Calculated properties

1. iridium monoboride (IrB) (space group Pnma): WC (remark: doubtful: it includes the strain energy of another functional's geometry) relative energy vs. the P4/nmm polymorph -11.52 meV/atom
2. lanthanum fluoride sulfide (LaSF) (space group P63/mmc): r2SCAN relative energy vs. the P4/nmm polymorph 30.19 meV/atom